Simulation summary

| compound | case | theory | deformation energy of the surface [eV] | deformation energy of the adsorbate [eV] | interaction energy of the deformed adsorbate and surface [eV] | nonlocal dispersion term of the adsorption energy [eV] | zero-point energy change on adsorption [eV] | highest harmonic wavenumber of the adsorbate [cm-1] |
|---|---|---|---|---|---|---|---|---|
| WCl5 adsorbed on α-quartz SiO2(0001) with 9.7 geminal silanols per nm² | coverage 0.70 per nm², intact | r2SCAN+rVV10 | 0.40 | 0.50 | -1.89 | -0.44 | 0.02 | 401 |